Compound, Space group, Method, Energy of mixing from RuSi and RuGe in the P213 structure [meV/atom]
monoclinic Ru2SiGe, "P21, no. 4", HSE06, 13.90
Ru4Si3Ge, R3, HSE06, 10.70